First-principles data

crystal  system  theory  remark  weakening of adsorption relative to the clean surface (positive if weaker) [eV]
AlH3(N(CH3)3) adsorbate on Mo(110) predosed with 5.3 I per square nanometre  1.12 nm² cell  optB88-vdW//rev-vdW-DF2  the same calculation in rev-vdW-DF2 missed its lab check on clean surfaces; it may split as it lands; an adsorbed state may be short-lived  1.03
N2(ads) on Ru(0001) at a preadsorbed DMBD coverage of 1.3 nm⁻²  1.59 nm² cell, dmbd: 2,3-dimethylbutadiene  rev-vdW-DF2  this method missed its lab check on clean surfaces; the clean surface's cell may differ in width  -0.08